DFT results

NaPb2BiO6 [R3, no. 146], gap: HSE06, wavelength: 1899, pitch: 855, height: 948; Meep, on r2SCAN with the gap of HSE06; flat-lens zone efficiency at λ = 1899 nm: 57 %